Simulation summary

We ran PBEsol ΔSCF on r2SCAN geometries on Al on Zr's site next to Sr on Zr's site in monoclinic ZrO2 (P21/c) (charge -3, atom: Sr with 7 O at 2.30 to 2.57 Å, part of the defect) (remark: such values missed their lab check, which had only other elements) and found that its Sr 3d core-level binding energy shift relative to substitutional Sr on the Zr site in charge state -2 is 0.20 eV.